DFT results

Crystal, Symmetry, System, Method, Remark, Result
monoclinic Hf3ZrS5Se3, "Pm, #6", uniaxial [100] strain of +4.5%, PBE+D3(BJ), -, hole effective mass (harmonic mean over directions) 0.290 mₑ; elastic strain energy 16.80 meV/atom; uniaxial stress (tension positive) 5.267 GPa
rhombohedral AlGa3O6, "R3, #146", -0.8% biaxial strain parallel to (10-10), PBEsol, doubtful, hole effective mass (harmonic mean over directions) 1.481 mₑ